Calculated properties

| Formula | Symmetry | System | Theory | Result |
|---|---|---|---|---|
| tetragonal K4MnGa3O12H4 | P-4, #81 | - | DFT-HSE06 | calculated Eg (direct) 1.96 eV; calculated SOC-corrected band gap 1.88 eV |
| monoclinic S (sulphur) | P2/c, #13 | ISPIN = 1 | r2SCAN+rVV10 | calculated Eg (direct) 2.69 eV |